First-principles data

amorphous In2O3, In atom (bonded to 5 O; 3.76 Å from the defect) at interstitial H (charge -1; as H on metal; nearest metals In at 1.8 Å, In at 2.0 Å, In at 3.1 Å, In at 3.2 Å and In at 3.2 Å) by DFT-r2SCAN (remark: such values missed their lab check, which had only other elements; a learned potential made the glass; usually not the lowest form at this charge; the sign means little, as η is near 1) => C_Q(¹¹⁵In) 268 MHz, electric-field-gradient (EFG) asymmetry η 0.98
amorphous In-Ga-Zn oxide (In:Ga:Zn = 2:3:1), In atom (bonded to 5 O; to 4 O without the defect; 2.59 Å from the defect) at interstitial H (charge +1; as a hydroxyl; nearest metals Ga at 2.5 Å, In at 2.6 Å, In at 2.6 Å, In at 2.8 Å and Zn at 3.2 Å) by DFT-r2SCAN (remark: such values missed their lab check, which had only other elements; a learned potential made the glass; includes a lasting rearrangement of the glass) => C_Q(¹¹⁵In) -340 MHz, electric-field-gradient (EFG) asymmetry η 0.66
amorphous In-Ga-Zn oxide (In:Ga:Zn = 1:2:1), In atom (bonded to 6 O; 3.67 Å from the defect) at interstitial H (charge +1; as a hydroxyl; nearest metals Zn at 2.2 Å, Zn at 2.6 Å, Ga at 2.7 Å, Ga at 2.8 Å and In at 2.9 Å) by DFT-r2SCAN (remark: such values missed their lab check, which had only other elements; a learned potential made the glass) => C_Q(¹¹⁵In) 180 MHz, electric-field-gradient (EFG) asymmetry η 0.37
amorphous In-Zn oxide (In:Zn = 5:1), In atom (with a share of the trapped electrons; neighbours O at 2.07, 2.26 and 2.28 Å; nearest metal In at 2.93 Å; 2.61 Å from the defect) at interstitial H (charge -1; as a hydroxyl; nearest metals In at 2.6 Å, In at 2.6 Å, In at 2.7 Å, Zn at 2.9 Å and In at 2.9 Å) by DFT-r2SCAN (remark: such values missed their lab check, which had only other elements; a learned potential made the glass; it may ionize in a larger cell; metals trap two of the electrons, and in HSE06 such forms are almost never as stable as charge +1; includes a lasting rearrangement of the glass) => C_Q(¹¹⁵In) -422 MHz, electric-field-gradient (EFG) asymmetry η 0.55
amorphous In-Ga-Zn oxide (In:Ga:Zn = 2:1:3), In atom (bonded to 5 O; 3.50 Å from the defect) at interstitial H (charge -1; as H on metal; nearest metals Zn at 1.7 Å, Zn at 1.8 Å, Zn at 1.9 Å, Ga at 3.5 Å and In at 3.5 Å) by DFT-r2SCAN (remark: such values missed their lab check, which had only other elements; a learned potential made the glass; usually not the lowest form at this charge; includes a lasting rearrangement of the glass) => C_Q(¹¹⁵In) 137 MHz, electric-field-gradient (EFG) asymmetry η 0.51
a-InZnO (In:Zn = 2:1), In atom (bonded to 5 O at 2.07 to 2.23 Å) (the lower in coupling of 2 such), quenched structure 5, no defects by DFT-r2SCAN (remark: such values missed their lab check, which had only other elements; a learned potential made the glass) => C_Q(¹¹⁵In) -249 MHz, electric-field-gradient (EFG) asymmetry η 0.62
a-InZnO (In:Zn = 1:1), In atom (bonded to 6 O at 2.07 to 2.31 Å), quenched structure 6, no defects by DFT-r2SCAN (remark: such values missed their lab check, which had only other elements; a learned potential made the glass) => C_Q(¹¹⁵In) -215 MHz, electric-field-gradient (EFG) asymmetry η 0.56
amorphous phase of In-Ga-Zn-O with 2:1:2 cation stoichiometry, In atom (bonded to 6 O at 2.06 to 2.41 Å), quenched structure 5, no defects by HSE06 on r2SCAN geometries (remark: such values missed their lab check, which had only other elements; a learned potential made the glass) => C_Q(¹¹⁵In) 240 MHz
amorphous phase of In-Ga-Zn-O with 1:1:2 cation stoichiometry, In atom (bonded to 5 O; 3.20 Å from the defect) at an O vacancy holding two H (charge 0; as two H on metals; the missing O was bonded to 1 Ga and 2 Zn; nearest metals Ga at 1.9 Å, Zn at 1.9 Å, Zn at 2.1 Å, Zn at 3.1 Å and Ga at 3.3 Å) by DFT-r2SCAN (remark: such values missed their lab check, which had only other elements; a learned potential made the glass) => C_Q(¹¹⁵In) 118 MHz, electric-field-gradient (EFG) asymmetry η 0.81
a-InGaO (In:Ga = 2:1), In atom (bonded to 5 O at 2.03 to 2.23 Å), quenched structure 5, no defects by HSE06 on r2SCAN geometries (remark: such values missed their lab check, which had only other elements; a learned potential made the glass; the sign means little, as η is near 1) => C_Q(¹¹⁵In) 55 MHz
amorphous phase of In-Ga-Zn-O with 10:1:1 cation stoichiometry, In atom (bonded to 6 O; 3.88 Å from the defect) at interstitial H (charge -1; as H on metal; nearest metals In at 1.7 Å, In at 2.0 Å, In at 3.1 Å, In at 3.5 Å and Ga at 3.7 Å) by DFT-r2SCAN (remark: such values missed their lab check, which had only other elements; a learned potential made the glass; usually not the lowest form at this charge) => C_Q(¹¹⁵In) 178 MHz, electric-field-gradient (EFG) asymmetry η 0.62
amorphous In-Ga-Zn oxide (In:Ga:Zn = 3:1:1), In atom (bonded to 6 O; 3.94 Å from the defect) at an O vacancy holding one H (charge -1; as H on metal; the missing O was bonded to 3 In and 1 Zn; nearest metals In at 2.0 Å, Zn at 2.2 Å, In at 2.3 Å, In at 2.3 Å and Ga at 3.0 Å) by HSE06 on r2SCAN geometries (remark: such values missed their lab check, which had only other elements; a learned potential made the glass; it may ionize in a larger cell; metals trap two of the electrons, and in HSE06 such forms are almost never as stable as charge +1; includes a lasting rearrangement of the glass) => C_Q(¹¹⁵In) -165 MHz
a-InGaO (In:Ga = 1:2), In atom (bonded to 6 O; to 5 O without the defect; 2.83 Å from the defect) at an O vacancy holding one H (charge -1; as H on metal; the missing O was bonded to 2 In and 1 Ga; nearest metals In at 1.9 Å, In at 1.9 Å, Ga at 1.9 Å, In at 3.3 Å and Ga at 3.5 Å) by DFT-r2SCAN (remark: such values missed their lab check, which had only other elements; a learned potential made the glass; metals trap two of the electrons, and in HSE06 such forms are almost never as stable as charge +1) => C_Q(¹¹⁵In) 278 MHz, electric-field-gradient (EFG) asymmetry η 0.18
InGaZnO$_4$ (amorphous, low density, 5.24 g/cm³), In atom (with a share of the trapped electrons; neighbours O at 2.06, 2.14 and 2.17 Å; nearest metal In at 2.84 Å; 1.57 Å from the defect) at an O vacancy with one H 4.2 Å away (charge -1; as H on metal; the missing O was bonded to 2 In and 1 Zn; the metals nearest to the vacant site are In at 1.6 Å, In at 1.8 Å, Zn at 2.2 Å, Zn at 2.6 Å and In at 3.4 Å) by LAK on r2SCAN geometries (remark: such values missed their lab check, which had only other elements; a learned potential made the glass; metals trap two of the electrons, and in HSE06 such forms are almost never as stable as charge +1) => C_Q(¹¹⁵In) 299 MHz, electric-field-gradient (EFG) asymmetry η 0.30
a-InGaO (In:Ga = 3:1), In atom (neighbours O at 2.05, 2.08, 2.12, 2.17 and 2.18 Å; nearest metal In at 3.25 Å; 2.64 Å from the defect) at an O vacancy (charge +2; the missing O was bonded to 4 In; nearest metals In at 2.5 Å, In at 2.6 Å, In at 2.7 Å, In at 2.8 Å and Ga at 2.9 Å) by DFT-r2SCAN (remark: such values missed their lab check, which had only other elements; a learned potential made the glass; the sign means little, as η is near 1) => C_Q(¹¹⁵In) 158 MHz, electric-field-gradient (EFG) asymmetry η 0.97
a-InGaO (In:Ga = 1:5), In atom (bonded to 5 O; 2.62 Å from the defect) at an O vacancy (charge +2; the missing O was bonded to 1 In and 2 Ga; nearest metals Ga at 2.4 Å, Ga at 2.6 Å, In at 2.6 Å, In at 3.0 Å and Ga at 3.1 Å) by DFT-r2SCAN (remark: such values missed their lab check, which had only other elements; a learned potential made the glass; includes a lasting rearrangement of the glass) => C_Q(¹¹⁵In) 421 MHz, electric-field-gradient (EFG) asymmetry η 0.45
amorphous phase of In-Ga-Zn-O with 4:1:1 cation stoichiometry, In atom (bonded to 6 O at 2.17 to 2.26 Å), quenched structure 5, no defects by DFT-r2SCAN (remark: such values missed their lab check, which had only other elements; a learned potential made the glass) => C_Q(¹¹⁵In) 77 MHz, electric-field-gradient (EFG) asymmetry η 0.73
a-InGaO (In:Ga = 1:1), In atom (bonded to 5 O; to 6 O without the defect; 3.77 Å from the defect) at an O vacancy with one H 3.3 Å away (charge -1; as H on metal; the missing O was bonded to 1 In and 2 Ga; the metals nearest to the vacant site are In at 1.5 Å, Ga at 1.7 Å, Ga at 2.7 Å, Ga at 3.5 Å and In at 3.7 Å) by DFT-r2SCAN (remark: such values missed their lab check, which had only other elements; a learned potential made the glass; metals trap two of the electrons, and in HSE06 such forms are almost never as stable as charge +1; the sign means little, as η is near 1) => C_Q(¹¹⁵In) -230 MHz, electric-field-gradient (EFG) asymmetry η 0.96
a-InZnO (In:Zn = 1:2), In atom (bonded to 6 O; 3.73 Å from the defect) at an O vacancy with one H 2.5 Å away (charge -1; as H on metal; the missing O was bonded to 1 In and 3 Zn; the metals nearest to the vacant site are In at 1.6 Å, Zn at 1.8 Å, Zn at 1.8 Å, Zn at 2.1 Å and In at 3.4 Å) by DFT-r2SCAN (remark: such values missed their lab check, which had only other elements; a learned potential made the glass; it may ionize in a larger cell; metals trap two of the electrons, and in HSE06 such forms are almost never as stable as charge +1) => C_Q(¹¹⁵In) -141 MHz, electric-field-gradient (EFG) asymmetry η 0.79
amorphous In-Zn oxide (In:Zn = 1:3), In atom (bonded to 5 O; to 6 O without the defect; 2.45 Å from the defect) at an O vacancy (charge +2; the missing O was bonded to 2 In and 2 Zn; nearest metals Zn at 2.3 Å, Zn at 2.4 Å, In at 2.5 Å, In at 2.6 Å and Zn at 2.9 Å) by DFT-r2SCAN (remark: such values missed their lab check, which had only other elements; a learned potential made the glass) => C_Q(¹¹⁵In) -214 MHz, electric-field-gradient (EFG) asymmetry η 0.85
amorphous In-Ga-Zn oxide (In:Ga:Zn = 1:4:1), In atom (bonded to 5 O; to 6 O without the defect; 3.09 Å from the defect) at interstitial H (charge -1; as a hydroxyl; nearest metals Zn at 2.4 Å, Ga at 2.5 Å, Zn at 2.6 Å, Ga at 2.6 Å and In at 3.1 Å) by HSE06 on r2SCAN geometries (remark: such values missed their lab check, which had only other elements; a learned potential made the glass; metals trap two of the electrons, and in HSE06 such forms are almost never as stable as charge +1; includes a lasting rearrangement of the glass) => C_Q(¹¹⁵In) 119 MHz
amorphous phase of In-Ga-Zn-O with 3:2:1 cation stoichiometry, In atom (bonded to 4 O at 2.04 to 2.12 Å), quenched structure 5, no defects by DFT-r2SCAN (remark: such values missed their lab check, which had only other elements; a learned potential made the glass) => C_Q(¹¹⁵In) -241 MHz, electric-field-gradient (EFG) asymmetry η 0.89
amorphous phase of In-Ga-Zn-O with 5:1:3 cation stoichiometry, In atom (bonded to 5 O at 2.08 to 2.32 Å) (the lower in coupling of 2 such), quenched structure 6, no defects by HSE06 on r2SCAN geometries (remark: such values missed their lab check, which had only other elements; a learned potential made the glass) => C_Q(¹¹⁵In) 243 MHz